Calculated properties

r2SCAN meta-GGA predicts that Al$_8$Ta$_2$W (space group C2/m, monoclinic) has a volume of 15.5 A^3/atom.
r2SCAN meta-GGA predicts that Pb$_3$Si$_3$Sn$_2$ (space group Amm2, orthorhombic) (-1.5% biaxial strain parallel to (001)) has a volume of 30.8 A^3/atom.
DFT (PBEsol) gives Nb3Cr2Mo3 (space group Immm) a bulk modulus of 235 GPa.
optB88-vdW gives N$_6$Nb$_5$Ta (space group Amm2, orthorhombic) a calculated VBM–CBM gap of 0.00 eV.